Computed values

Compound, Symmetry, System, Theory, Remark, Result
"SiHF* → SiH* + F* step on the Si-terminated RhSi(011) slab (MnP prototype, axes b < a < c)", -, -, r2SCAN+rVV10//rev-vdW-DF2, the same calculation in rev-vdW-DF2 missed its lab check, transition-state energy relative to the adsorbed reactant 0.51 eV
bond-breaking step CH2C* → CHC* + hydrogen adatom on rhodium (111) with a preadsorbed CO density of 6.0 nm⁻², -, surface cell area 1.01 nm², optB88-vdW//rev-vdW-DF2, not checked against measurements, "reaction energy E_rxn, non-interacting separate adsorbates 0.68 eV"
O* on Ru(0001) with 7.5 pre-adsorbed O* per nm², -, surface cell area 1.59 nm², rev-vdW-DF2, -, nearest surface Ru distance from adsorbate O 2.02 Å
"hexagonal AlN (layered, basal planes fixed flat) with site occupancies of 8.33% Hf (cation) and 8.33% C (anion)", -, "zero pressure, one Al44Hf4C4N44 SQS", r2SCAN+rVV10, not checked against measurements, ΔE relative to wurtzite 188.2 meV per formula unit
"In-Ga-Zn oxide (amorphous, 3:1:1 metal atomic ratio)", -, "O atom (neighbours Ga at 1.80 Å (which has 4 O), In at 2.06 Å (4 O), Zn at 2.06 Å (5 O); 3.22 Å from the defect) at an O vacancy (charge 0; the missing O was bonded to 3 In and 1 Ga; nearest metals Ga at 1.6 Å, In at 1.8 Å, In at 2.4 Å, In at 2.7 Å and In at 3.4 Å)", HSE06 ΔSCF on r2SCAN geometries, not checked against measurements; a learned potential made the glass, O 1s core-level shift (CLS) from the mean O binding energy in the pristine film -0.14 eV
Mg in place of Al paired with Hf in place of Al at the 180° domain wall on (11-20) in wurtzite AlN, -, "the armchair inversion boundary, charge 0, defect at (0.333, 0.667, 0) and (-0.333, 0.333, -0.5) of the non-polar parent's cell, one defect per 107 Å² of wall", r2SCAN+rVV10, -, "shortest bond length of Mg at its most favourable position at the domain wall 2.01 Å; QB(Mg), lowest-energy site at the wall 1.70 e; shortest bond length of Hf at its most favourable position at the domain wall 2.01 Å; QB(Hf), lowest-energy site at the wall 2.34 e; smallest Mg bond length, lower-energy domain 2.01 Å; net atomic charge of Mg from Bader analysis, preferred domain 1.69 e"
amorphous indium-zinc oxide (1:3 In:Zn), -, "O atom (bonded to 1 In and 4 Zn; 2.79 Å from the defect) at an O vacancy holding two H (charge 0; as two H on metals; the missing O was bonded to 1 In and 3 Zn; nearest metals Zn at 1.9 Å, Zn at 2.1 Å, Zn at 2.2 Å, In at 2.3 Å and Zn at 3.0 Å)", HSE06 on r2SCAN geometries, "such values missed their lab check; a learned potential made the glass; the sign means little, as η is near 1", NQCC C_Q for ¹⁷O 1.82 MHz
W at the Ru(0001)/N-terminated wurtzite AlN(000-1) coincidence interface, -, "preferred site, area per solute 0.76 nm², surface cell ratio 4:3, relative rotation 30°, residual AlN strain 0.5% / 0.5%", DFT (r2SCAN), "an idealized interface, with no sites tried inside the AlN", distance between the tungsten solute and its closest nitrogen neighbor 2.33 Å; distance between the tungsten solute and its closest ruthenium neighbor 2.59 Å; distance between the tungsten solute and its closest aluminum neighbor 2.89 Å; Q_Bader(W solute) 1.21 e; local magnetic moment of the W solute from Hirshfeld analysis 0.00 Bohr magnetons; V_Voronoi of the W solute 13.2 Å³
surface reaction NH3_ads + O_ads → NH2_ads + OH_ads on Al-terminated Al3Ta(110), -, -, rev-vdW-DF2, not checked against measurements, "reaction energy E_rxn, non-interacting separate adsorbates -0.24 eV"
amorphous SiO2 with 4.1 OH per nm², -, "reaction O-H* + RuO4 → O-RuO3(OH)* at a full inhibitor layer of (dimethylamino)trimethylsilane (bound by SiMe3(NMe2) + H* → SiC3H9* + C2H7N; 2.8 per nm²), less one molecule per cell,, 1.45 nm² cell, gas at 10 Pa", transition-state theory on optB88-vdW//r2SCAN+rVV10, not checked against measurements; one patch of a glass that a learned potential made; the slab has a lower form; with estimated vibrations, "log10 of the surface reaction rate constant relative to the adsorbed state, k in s⁻¹, T = 250 °C -2.0"
beta-Si3N4, P63/m, "C on N's site next to P on Si's site, charge +1, Cs symmetry, atom: the defect's C, with 1 P and 2 Si as neighbours", PBEsol at r2SCAN's lattice, -, Einstein frequency along the stiffest axis (all other atoms fixed) 916 cm-1
model structure 3 for the SiO2-on-Si(001) system, -, Si atom (bonded to 4 Si at 2.39 to 2.55 Å; 0.8 Å from the defect's centre; 4.2 Å into the Si from the interface) at a Si vacancy (charge -1; spin moment 1 μB; 4.8 Å into the Si from the interface) in a stack, PBEsol ΔSCF on HSE06 geometries, atoms' shifts narrowly missed their lab check; one small model of the interface; the mean of any spin-split line; atoms move off their sites; the frozen core made Si's shifts 12% too large in test molecules, Si 2p BE shift (zero at the mean line inside defect-free Si) 0.09 eV
the coincidence interface of Cu(111) with O-terminated α-quartz SiO2(0001), -, "matched at 4:1 surface cells, rotated by 0°, SiO2 strained by 2.8% and 2.8%", DFT (PBEsol), the same calculation in r2SCAN missed its lab check; an idealized interface; the bare oxygen-rich face may have a lower form; the clean interface may be only metastable, work of adhesion 3.44 J/m2; W_sep (each side retains its interfacial atoms) 3.95 J/m2
an isolated pair of neutral Mn and Sn atoms, -, "lowest electronic state found, head-on collision, by centre-of-mass energy", scalar-relativistic MP2, "not checked against measurements; less sure, as one determinant describes the pair poorly", r_min(E = 100 eV) 1.116 Å; r_min(E = 300 eV) 0.852 Å
the reaction CH3NH2* → CH3NH* + H* on Si-terminated C54-TiSi2(111), -, -, rev-vdW-DF2, -, "nitrogen-hydrogen distance in the activated complex (bond being broken) 1.42 Å; ν_imag of the transition state (magnitude, slab frozen) 1182 cm-1; net Bader charge of the adsorbate at the transition state -0.54 e; zero-point energy correction to the forward activation energy -0.19 eV"
gaseous Fe(C4H6)(CO)2, -, name: (butadiene)dicarbonyliron, ωB97X-D3(BJ), a ground state's spin is unsure, shortest Fe–C bond length (central atom to ligand) 1.836 Å; longest Fe–C distance from the central atom to a ligand 2.129 Å; angle C-Fe-C 115 °; smallest C-Fe-C4H6 angle 114 degrees; largest C-Fe-C4H6 angle 131 degrees
clean Pt(111), -, "one impact of a neutral 4 eV Xe atom, approach at 45° from perpendicular, extrapolated incoming path passing two first-layer Pt atoms at 1.69 and 0.41 Å, target temperature 0 K", r2SCAN molecular dynamics, "not checked against measurements; one trajectory, not a mean", kinetic energy of the scattered Xe 2.73 eV; retained energy fraction of reflected Xe 68.3 %; exit angle of the scattered Xe from the surface normal 64 °; angular deflection of the scattered xenon from its initial direction 71 °
CCHCHCCHC(ads) → CCHCHC(ads) + CHC(ads) on Ni(111), -, -, rev-vdW-DF2, "this method missed its lab check; the barrier may be too low, as DFT didn't follow the whole path", transition-state energy relative to the adsorbed reactant 1.12 eV
amorphous gallium-zinc oxide (5:1 Ga:Zn), -, "O atom (bonded to 2 Ga and 2 Zn at 1.86 to 2.14 Å), sample 1, generated by quenching, no defect introduced", r2SCAN with semicore states, such values missed their lab check; a learned potential made the glass, NQCC C_Q for ¹⁷O -2.11 MHz
gaseous Pt(CO)3(PEt3), -, -, PBE0-D3(BJ), -, "d(Pt-C), centre to ligand 1.924 Å; d(Pt-P), centre to ligand 2.351 Å; partial charge on the central Pt from IAO population analysis 0.72 e; atoms-in-molecules (AIM) charge of the central Pt atom 0.13 e"
reaction GeBr3(g) + e⁻ → GeBr2⁺(g) + Br(g) + 2e⁻, -, -, PBE0-D3(BJ)//ωB97X-D3(BJ), not checked against measurements, thermodynamic threshold (T = 0 K) 11.15 eV
an isolated pair of neutral Y and Ir atoms, -, "lowest electronic state found, relative to the separate atoms", scalar-relativistic LDA, not checked against measurements, V(r = 0.35 Å) 10112.3 eV; V(r = 0.4 Å) 6952.6 eV; V(r = 0.45 Å) 4878.1 eV; V(r = 0.5 Å) 3448.4 eV; V(r = 0.6 Å) 1834.3 eV; V(r = 0.7 Å) 1054.0 eV
"aqueous conversion of [Ca(OH)(H2O)6]⁺ (capped trigonal prismatic, singlet) to [Ca(OH)(H2O)5]⁺ (octahedral, singlet)", -, water in the balanced reaction taken as liquid, ωB97M-V/SMD//B3LYP-D4 with no outer waters, not checked against measurements, standard Gibbs energy change at 25 °C -6.0 kJ/mol
"OH/H-terminated Si(100)-(2×1) (one of each per dimer, all OH on the same side of the dimer row)", -, "butanethiol adsorbed, lateral cell area 1.18 nm², under 10 Pa of gas", transition-state theory on r2SCAN+rVV10, not checked against measurements, "log₁₀ of the equilibrium fractional surface coverage of the undissociated molecule at 250 °C, reactions excluded -8.2"
the reaction 6 AlH3(N(CH3)3)(g) + 1/2 [ScBr3]2(g) → Al3Sc(s) + 3 AlBr(g) + 6 N(CH3)3(g) + 9 H2(g), -, -, ωB97M-V with measured sublimation enthalpies and rev-vdW-DF2's formation energy of the solid, this method missed its lab check, ΔH_rxn(298 K) 5.15 eV
"a-InGaZnO4 (low density, 5.53 g/cc)", -, "O atom (bonded to 2 In and 1 Ga; 3.07 Å from the defect) at an O vacancy holding one H (charge +1; as H on metal; the missing O was bonded to 2 In and 1 Ga; nearest metals In at 2.1 Å, In at 2.2 Å, Ga at 2.9 Å, Zn at 3.8 Å and Zn at 4.1 Å)", LAK on r2SCAN geometries, such values missed their lab check; a learned potential made the glass, NQCC C_Q for ¹⁷O 4.73 MHz
Pca2_1 HfO2 (111) slab in vacuum (2 cation layers), -, "c is the polar axis, no adsorbates, in-plane lattice allowed to relax, areas and surface polarity labels refer to the as-cut slab", r2SCAN on r2SCAN+rVV10 geometries, not checked against measurements, bulk energy of the parent phase with respect to monoclinic P21/c bulk 61.7 meV per cation
gaseous Nb(NEt2)2⁻, -, "triplet, anion of: bis(diethylamido)niobium", PBE0-D3(BJ)//ωB97X-D3(BJ), -, E_elec(S = 2) − E_elec(S = 1) 0.15 eV
"thermal ALD of Ni2Si on Ni-terminated δ-Ni2Si(100) (axes b < a < c) from Ni(iPr-amd)2, then SiH3N(CH3)2", -, "doses: 10 Pa for 2 s then 100 Pa for 10 s, with 5 s purges, iPr-amd: N,N'-diisopropylacetamidinate", a mean-field microkinetic model on optB88-vdW//rev-vdW-DF2 (worse than guessing on published processes), "this model missed its lab check; growth from the precursor alone may be false; the model has no sink for the precursor's carbon, so any that stays limits growth; saturation is unsure, as dense layers rebuild the surface; unlimited, CVD-like growth from an endless supply of gas, off the film's composition, with solid C favoured", net Ni atom uptake per ALD cycle at 400 °C 2000 atoms/nm²; net Si atom uptake per ALD cycle at 400 °C 4100 atoms/nm²
alpha-Al2O3, -, "pair made of a N substitutional on O and a F substitutional on O (N_O–F_O), ground-state structure at each charge state q", hybrid DFT (HSE06), not checked against measurements, "relaxation volume in charge state 0 4.0 Å³; biaxial strain coefficient of the formation energy, (001) plane, tensile strain positive, charge state q = 0 -98 meV/%; lowest slope of formation energy vs. tensile strain among defect orientations, uniaxial stress along [100], charge 0 -59 meV/%; strain sensitivity of the defect formation energy under [100] uniaxial tensile stress, signed maximum over orientations (q = 0) -7 meV/%"
elementary step AlHCl2* → AlCl2* + H* on the Al-terminated (110) surface of γ-TiAl, -, -, rev-vdW-DF2, this method puts whole depositions too far uphill, "reaction energy E_rxn, non-interacting separate adsorbates -0.45 eV"
Y3Ni6Ga2 intermetallic, #229, DFT-r2SCAN optimised crystal structure, LAK + Boltzmann transport with a constant mean free path, the same calculation in r2SCAN missed its lab check, "295 K ordinary Hall coeff. (low field, − for electrons, + for holes) -0.177 ×10⁻¹⁰ m³/C"